[HSE06] Zr-Au compound ZrAu3 in Pmmn, (100) facet, 4.8 Å thick (remark: doubtful): density of states within about 0.2 eV of the Fermi level = 0.539 states/eV per atom
[HISS] HfSnO4 (hafnium tin oxide) in P2/c, (001) facet, 10.5 Å thick: computed smallest direct gap = 5.017 eV
[r²SCAN] rubidium hexaiodopalladate (Rb2PdI6) in Fm-3m, (111) facet, 6.4 Å thick: electron affinity = 5.2 eV
[r²SCAN] ScPd7As2 (scandium palladium arsenide) in I4/mmm, neutral vacancy on the Pd sublattice (VPd) (10-fold site), 30-atom supercell: density of states within about 0.4 eV of the Fermi level = 0.377 states/eV per atom